DFT results

## SiO2(101) (α-cristobalite, 4.9 single silanols/nm²), band of the O-H stretch of hydrogen-bonded OH bonded to Ge (the lower in wavenumber of 2 such; one mode per cell) at the reacting site after the step Ge-O-H* + Hf(NMe2)4 → Ge-O-Hf(NMe2)3* + HNMe2 (earlier: GeCl4 binds at O-H and loses Cl as HCl, then H2O replaces the grafted group's Cl with OH, releasing HCl (three times)), cell covering 1.6 square nanometres
DFT-PBEsol results
remark: not checked against measurements; the product may have lower forms
absolute IR intensity A per cell (E-field perpendicular to the surface): 360 km/mol

## otherwise H-terminated Si(110), band of the umbrella of GeH3 bonded to Ge (mixed with the umbrella of GeH3 bonded to Si; one mode per cell) at the reacting site after the step Ge2H6(g) → GeH3* + GeH3* (at two bonded surface atoms (bare Si and bare Ge)), cell covering 1.3 square nanometres
r2SCAN+rVV10 results
remark: not checked against measurements; the product may have lower forms
absolute IR intensity A per cell (E-field perpendicular to the surface): 6.5 km/mol

## H/Si0.5Ge0.5(100)-(2×1) with two H per dimer (one on each atom), band of the bend of GeH bonded to three Si (2 modes per cell) at the reacting site after the step Si-H* + Hf(NEtMe)4 → Si-Hf(NEtMe)3* + HNEtMe, cell covering 1.2 square nanometres
DFT-PBEsol results
remark: not checked against measurements; one random arrangement of the alloy; the product may have lower forms; rough, from few k-points
integrated IR absorption intensity per cell, summed over both in-plane polarisations: 450 km/mol

## amorphous InGaZnO4 with 6.9 OH per nm², band of the Mo-O stretch of O bonded to Ga and Mo (mixed with the Ga-O stretch of O bonded to Ga and Mo; one mode per cell) at the reacting site after the step O-H* + MoO2Cl2 → O-MoO2Cl* + HCl, 1.2 nm² cell
r2SCAN+rVV10 results
remark: not checked against measurements; one small patch, and a learned potential made the glass; the product may have lower forms
absolute IR intensity A per cell (E-field perpendicular to the surface): 9.1 km/mol

## amorphous HfO2 with 6.7 OH per nm², band of the bend of OH bonded to two Hf (the 2nd highest in wavenumber of 5 such; one mode per cell) at the reacting site before the step O-H* + MoO2Cl2 → O-MoO2Cl* + HCl, 1.2 nm² cell
rev-vdW-DF2 results
remark: not checked against measurements; one small patch, and a learned potential made the glass
absolute IR intensity A per cell (E-field perpendicular to the surface): 23 km/mol

## β-Si3N4(0001) with 6.0 NH2 and 6.0 NH per nm², band of the antisymmetric Si-N stretch of NH bonded to two Si (one mode per cell) at the reacting site after the step N-H* + SiHCl3 → N-SiHCl2* + HCl, 1.5 nm² cell
r2SCAN+rVV10 results
remark: not checked against measurements; the product may have lower forms
absolute IR intensity A per cell (E-field perpendicular to the surface): 84 km/mol

## Ru(0001) with a (2×2) O adlayer at quarter-monolayer coverage in hcp hollows, band of the C-H stretch of CH3 bonded to N (the highest in wavenumber of 4 such; one mode per cell) at the reacting site after the step Hf(NMe2)4 → Hf(NMe2)3* + NMe2*, cell covering 1.0 square nanometres
DFT-PBEsol results
remark: not checked against measurements; the product may have lower forms
absolute IR intensity A per cell (E-field perpendicular to the surface): 0.2 km/mol

## bare (110)-oriented Mo, band of the bend of SiH bonded to four Mo (the lower in wavenumber of 2 such; one mode per cell) at the reacting site after the step SiH3* → SiH2* + H* (earlier: SiH4 dissociates at its bond to H), cell covering 1.1 square nanometres
DFT-PBEsol results
remark: not checked against measurements; the product may have lower forms
absolute IR intensity A per cell (E-field perpendicular to the surface): 0.0 km/mol

## hydroxylated α-Al2O3(0001), with 15.3 bridging OH per nm², band of the Hf-O stretch of OH bonded to Hf (mixed with the motion of the slab's own bonds; 3 modes per cell) at the reacting site before the step O-H* + O-Hf(OH)3* → (O)2Hf(OH)2* + H2O (earlier: HfCl4 binds at O-H and loses Cl as HCl, then H2O replaces the grafted group's Cl with OH, releasing HCl (three times)), 1.4 nm² cell
r2SCAN+rVV10 results
remark: not checked against measurements; less sure, as it couples to atoms that were held
absolute IR intensity A per cell (E-field perpendicular to the surface): 61 km/mol